Computed values

zinc-blende ZnS / DFT (r2SCAN) / κL along the highest-κ direction at 300 K (r2SCAN, BTE) 36.04 W/m-K
KIrSe2 (space group P-3m1) / DFT (r2SCAN) / κL along the highest-κ direction at 300 K (r2SCAN, BTE) 12.26 W/m-K
Bi2In4S9 (space group P-3c1) / DFT (r2SCAN) / κL along the highest-κ direction at 300 K (r2SCAN, BTE) 2.01 W/m-K
MgZn2S3 (space group Cmc21) / DFT (r2SCAN) / κL along the highest-κ direction at 300 K (r2SCAN, BTE) 16.84 W/m-K / increase in κL from natural abundance to isotopically pure at 300 K in r2SCAN 2.95 %
Ba3(AsO4)2 (barium orthoarsenate) (space group R-3m) / DFT (r2SCAN) / κL along the highest-κ direction at 300 K (r2SCAN, BTE) 1.65 W/m-K
ZrSnO4 (space group Cmmm) / r²SCAN+rVV10 / κL along the highest-κ direction at 300 K (r2SCAN, BTE) 40.00 W/m-K / gain in phonon thermal conductivity at 300 K on removing isotope scattering (r2SCAN with a dispersion correction) 2.91 %
AgGaTeS (space group Cc) / DFT (r2SCAN) / κL along the highest-κ direction at 300 K (r2SCAN, BTE) 1.21 W/m-K
HP-clinoenstatite magnesium metasilicate / DFT (r2SCAN) / κL along the highest-κ direction at 300 K (r2SCAN, BTE) 18.92 W/m-K